At the rev-vdW-DF2 level, SiFCH3 adsorbed on Si-terminated Mo5Si3(110) shows a shortest bond from adsorbate Si to surface Mo of 2.53 Å, a C-H bond length within the adsorbate of 1.10 Å, a C-Si bond length within the adsorbate of 1.88 Å and a Si-F bond length within the adsorbate of 1.64 Å.